Computed values

r²SCAN with HSE06 band edges gives Zn$_2$MgSe$_3$ (Cc) a p-type pinning level above the valence band edge of -0.15 eV and an n-type Fermi-level limit below the conduction band edge of -0.12 eV.